Simulation summary

transition-state theory on RPBE//r2SCAN+rVV10 predicts that the reaction O-H* + AlMe3 → O-AlMe2* + CH4 (first ligand exchange) on Si(111), with one OH on each top Si atom (1.15 nm² cell) (remark: r2SCAN+rVV10 missed its lab check on barriers) has a log10(r/s⁻¹) per free site from the gas at 1 Torr and 300 °C of -3.6 and a log10(r/s⁻¹) per free site from the gas at 1 Torr and 400 °C of -3.2.

transition-state theory on r2SCAN+rVV10 predicts that the etch step (*O)3Si(OH) + H2O(g) → (*O)2Si(OH)2 + *OH (H2O breaking the Si-O back bond, with a neighbouring group of the surface as the proton's relay) on α-quartz SiO2(10-10) with 7.6 vicinal silanols per nm² (supercell cross-section 1.31 nm²) (remark: this method missed its lab check on barriers) has a log10(r/s⁻¹) for barrier crossing per vacant site from the gas at 1 Torr and 25 °C of -28.9, a log10(r/s⁻¹) for barrier crossing per vacant site from the gas at 1 Torr and 250 °C of -16.1, a log10(r/s⁻¹) for barrier crossing per vacant site from the gas at 1 Torr and 600 °C of -9.2, a log10(k/s⁻¹) for barrier crossing from the adsorbed state at 25 °C of -28.3, a log10(k/s⁻¹) for barrier crossing from the adsorbed state at 250 °C of -11.2 and a log10(k/s⁻¹) for barrier crossing from the adsorbed state at 600 °C of -2.2.

transition-state theory on RPBE//r2SCAN+rVV10 gives the etch step *HfCl + HCl(g) → *HfCl-Cl + H (on 1 O), where Cl is shared with Hf (HCl splitting its H-Cl bond; once the site has reacted with 1 HCl) on clean m-HfO2(001) (1.06 nm^2 surface supercell) (remark: not checked against measurements; the surface is metastable, as it has a lower form) a log10(rate/s⁻¹) per free site, from the gas at 1 Torr and 25 °C of -5.5, a log10(rate/s⁻¹) per free site, from the gas at 1 Torr and 250 °C of -2.1 and a log10(rate/s⁻¹) per free site, from the gas at 1 Torr and 600 °C of -0.3.

transition-state theory on HSE06-D3(BJ)//r2SCAN+rVV10 with a CCSD(T) cluster correction gives the etch step (*N)2(*NH)SiH + H2O(g) → (*N)2SiH(OH)···*NH2 (H2O adding across the Si-N back bond (to *NH)) on β-Si3N4(0001) with 6.0 Si-H and 6.0 NH per nm² (1.50 nm² cell) (remark: r2SCAN+rVV10 missed its lab check on barriers) a log10(r/s⁻¹) for barrier crossing per vacant site from the gas at 1 Torr and 25 °C of -21.1, a log10(r/s⁻¹) for barrier crossing per vacant site from the gas at 1 Torr and 250 °C of -11.4, a log10(r/s⁻¹) for barrier crossing per vacant site from the gas at 1 Torr and 600 °C of -6.1, a log10(k/s⁻¹) for barrier crossing from the adsorbed state at 25 °C of -16.1, a log10(k/s⁻¹) for barrier crossing from the adsorbed state at 250 °C of -4.2 and a log10(k/s⁻¹) for barrier crossing from the adsorbed state at 600 °C of 2.0.

transition-state theory on RPBE//r2SCAN+rVV10 gives the reaction SiH2Cl2(g) → SiH2Cl* + Cl* (dissociative adsorption; SiH2Cl goes to the In adatom and Cl to the In rest atom) at an adatom and the nearest rest atom (bare In and bare In) on clean (2×2)-reconstructed InN(0001) with indium adatoms (periodic surface cell, 1.30 nm²) (remark: r2SCAN+rVV10 missed its lab check on barriers; a lower path may exist; its electronic state is in doubt; the path was followed in a higher electronic state) a log10(rate/s⁻¹) per free site from the gas at 1 Torr, 400 °C of -5.4, a log10(rate/s⁻¹) per free site from the gas at 1 Torr, 550 °C of -4.1 and a log10(rate/s⁻¹) per free site from the gas at 1 Torr, 700 °C of -3.1.

transition-state theory on r2SCAN+rVV10 gives the reaction Bi(CH3)3(g) → Bi(CH3)2* + CH3* (dissociative adsorption; Bi(CH3)2 goes to the As atom and CH3 to the Ga atom) at two bonded surface atoms (bare Ga and bare As) on clean GaAs (110) facet (periodic surface cell, 1.35 nm²) (remark: this method missed its lab check on barriers) a log10(rate/s⁻¹) per free site from the gas at 1 Torr, 400 °C of -2.3, a log10(rate/s⁻¹) per free site from the gas at 1 Torr, 550 °C of -1.8, a log10(rate/s⁻¹) per free site from the gas at 1 Torr, 700 °C of -1.4, a log10(k/s⁻¹) from the adsorbed state at 400 °C of 3.7, a log10(k/s⁻¹) from the adsorbed state at 550 °C of 5.3 and a log10(k/s⁻¹) from the adsorbed state at 700 °C of 6.4.

transition-state theory on RPBE//r2SCAN+rVV10 predicts that the etch step *SbH + HCl(g) → Cl (on 1 Ga) + *SbH-H (HCl splitting its H-Cl bond; once the site has reacted with 1 HCl) on GaSb(110) (clean surface) (supercell cross-section 1.58 nm²) (remark: not checked against measurements) has a log10(r/s⁻¹) for barrier crossing per vacant site from the gas at 1 Torr and 25 °C of -5.7, a log10(r/s⁻¹) for barrier crossing per vacant site from the gas at 1 Torr and 250 °C of -1.9 and a log10(r/s⁻¹) for barrier crossing per vacant site from the gas at 1 Torr and 600 °C of 0.2.

transition-state theory on rev-vdW-DF2//r2SCAN+rVV10 gives the reaction O-AlMeCl* + N2O → O-AlCl(OMe)* + N2 (oxidant's insertion; following O-H* + AlMe2Cl → O-AlMeCl* + CH4; the grafted Al is bonded to one O and two OH of the surface) on hydroxylated α-Al2O3(0001), with 15.3 bridging OH per nm² (slab area 1.37 nm² per cell) (remark: not checked against measurements) a log10(r/s⁻¹) per free site from the gas at 1 Torr and 100 °C of -13.5, a log10(r/s⁻¹) per free site from the gas at 1 Torr and 200 °C of -10.2, a log10(r/s⁻¹) per free site from the gas at 1 Torr and 300 °C of -8.0, a log10(r/s⁻¹) per free site from the gas at 1 Torr and 400 °C of -6.5, a log10(k/s⁻¹) from the adsorbed state at 100 °C of -7.7 and a log10(k/s⁻¹) from the adsorbed state at 200 °C of -3.6.

transition-state theory on RPBE//r2SCAN+rVV10 gives the reaction H2O(g) → OH* + H* (dissociative adsorption) at the two atoms of one dimer (bare As and bare As) on clean (001) surface of InAs in the β2(2×4) structure (dimer of the uppermost layer, lateral cell area of 2.96 nm²) (remark: r2SCAN+rVV10 missed its lab check on barriers; a higher saddle may lie on the way) a log10(rate/s⁻¹) per free site from the gas at 1 Torr, 400 °C of -11.8, a log10(rate/s⁻¹) per free site from the gas at 1 Torr, 550 °C of -9.0 and a log10(rate/s⁻¹) per free site from the gas at 1 Torr, 700 °C of -7.0.

transition-state theory on RPBE//r2SCAN+rVV10 gives the reaction B(CH3)3(g) → B(CH3)2* + CH3* (dissociative adsorption) at the two atoms of one dimer (bare C and bare C) on otherwise H-terminated diamond(001)-(2×1) surface (periodic surface cell, 1.01 nm²) (remark: r2SCAN+rVV10 missed its lab check on barriers) a log10(rate/s⁻¹) per free site from the gas at 1 Torr, 700 °C of -9.1, a log10(rate/s⁻¹) per free site from the gas at 1 Torr, 900 °C of -7.7 and a log10(rate/s⁻¹) per free site from the gas at 1 Torr, 1100 °C of -6.6.

transition-state theory on r2SCAN+rVV10 gives the reaction Ge-H* + ZnEt2 → Ge-ZnEt* + C2H6 (ligand exchange on a hydrogen-ended surface) on Ge(111), with one H on each top Ge atom (1.25 nm² cell) (remark: not checked against measurements) a log10(rate/s⁻¹) per free site from the gas at 1 Torr, 100 °C of -7.7, a log10(rate/s⁻¹) per free site from the gas at 1 Torr, 200 °C of -5.8, a log10(rate/s⁻¹) per free site from the gas at 1 Torr, 300 °C of -4.6, a log10(rate/s⁻¹) per free site from the gas at 1 Torr, 400 °C of -3.7, a log10(k/s⁻¹) from the adsorbed state at 100 °C of -0.9 and a log10(k/s⁻¹) from the adsorbed state at 200 °C of 2.0.

transition-state theory on HSE06-D3(BJ)//r2SCAN+rVV10 predicts that the reaction S-H* + Si2Cl6 → S-Si(SiCl3)Cl2* + HCl (first ligand exchange; SiCl3 = trichlorosilyl) on zinc-blende ZnS(110), with one H2S for each top Zn, a third of them split into SH and H (1.22 nm² cell) (remark: r2SCAN+rVV10 missed its lab check on barriers; the reference surface relaxed to a lower form) has a log10(rate/s⁻¹) per free site from the gas at 1 Torr, 100 °C of -1.2, a log10(rate/s⁻¹) per free site from the gas at 1 Torr, 200 °C of -1.1, a log10(rate/s⁻¹) per free site from the gas at 1 Torr, 300 °C of -1.0, a log10(rate/s⁻¹) per free site from the gas at 1 Torr, 400 °C of -0.9, a log10(k/s⁻¹) from the adsorbed state at 100 °C of 3.5 and a log10(k/s⁻¹) from the adsorbed state at 200 °C of 5.2.

transition-state theory on r2SCAN+rVV10 predicts that the etch step (*Ge)(*Si)GeF2 + HF(g) → (*Ge)GeF3 + *SiH (HF breaking the Ge-Si back bond; once the site has reacted with 1 HF) on Si0.5Ge0.5(100)-(2×1), with one H on each dimer atom (at the Ge that starts bonded to F at 1.75, F at 1.77, Si at 2.39 and Ge at 2.43 Å, whose 2.39 Å bond breaks, 1.22 nm² cell) (remark: this method missed its lab check on barriers; one random arrangement of the alloy) has a log10(r/s⁻¹) for barrier crossing per vacant site from the gas at 1 Torr and 25 °C of -19.6, a log10(r/s⁻¹) for barrier crossing per vacant site from the gas at 1 Torr and 250 °C of -9.9, a log10(r/s⁻¹) for barrier crossing per vacant site from the gas at 1 Torr and 600 °C of -4.6, a log10(k/s⁻¹) for barrier crossing from the adsorbed state at 25 °C of -16.9, a log10(k/s⁻¹) for barrier crossing from the adsorbed state at 250 °C of -4.4 and a log10(k/s⁻¹) for barrier crossing from the adsorbed state at 600 °C of 2.3.

transition-state theory on HSE06-D3(BJ)//r2SCAN+rVV10 predicts that the reaction SbH3(g) → SbH2* + H* (dissociative adsorption; SbH2 goes to the In atom and H to the P atom) at the two atoms of one dimer (bare In and bare P) on clean InP(001)-2×4 with mixed dimers (slab area 2.77 nm² per cell) (remark: r2SCAN+rVV10 missed its lab check on barriers) has a log10(r/s⁻¹) per free site from the gas at 1 Torr and 400 °C of 1.6, a log10(r/s⁻¹) per free site from the gas at 1 Torr and 550 °C of 1.9, a log10(r/s⁻¹) per free site from the gas at 1 Torr and 700 °C of 2.1, a log10(k/s⁻¹) from the adsorbed state at 400 °C of 6.0, a log10(k/s⁻¹) from the adsorbed state at 550 °C of 7.1 and a log10(k/s⁻¹) from the adsorbed state at 700 °C of 7.9.

transition-state theory on RPBE//r2SCAN+rVV10 predicts that the reaction N-H* + WF6 → N-WF5* + HF (first ligand exchange) on TiN(111), with a full layer of NH in the places of the next N (0.93 nm² cell) (remark: r2SCAN+rVV10 missed its lab check on barriers; a higher saddle may lie on the way; a lower path may exist) has a log10(rate/s⁻¹) per free site from the gas at 1 Torr, 200 °C of -18.3, a log10(rate/s⁻¹) per free site from the gas at 1 Torr, 300 °C of -14.9, a log10(rate/s⁻¹) per free site from the gas at 1 Torr, 400 °C of -12.5, a log10(k/s⁻¹) from the adsorbed state at 100 °C of -19.8, a log10(k/s⁻¹) from the adsorbed state at 200 °C of -13.3 and a log10(k/s⁻¹) from the adsorbed state at 300 °C of -9.1.

transition-state theory on r2SCAN+rVV10 gives the etch step O3(g) → O (on 1 S) + O2 (near the surface, with no covalent bond to it) (O3 breaking its O-O bond) on 1L WS2 (1.39 nm^2 surface supercell) (remark: not checked against measurements; a spin crossing wasn't calculated) a log10(rate/s⁻¹) per free site, from the gas at 1 Torr and 25 °C of -4.9, a log10(rate/s⁻¹) per free site, from the gas at 1 Torr and 250 °C of -1.5, a log10(rate/s⁻¹) per free site, from the gas at 1 Torr and 600 °C of 0.5, a log10(k/s⁻¹) from the adsorbed state at 25 °C of 1.7, a log10(k/s⁻¹) from the adsorbed state at 250 °C of 6.5 and a log10(k/s⁻¹) from the adsorbed state at 600 °C of 9.0.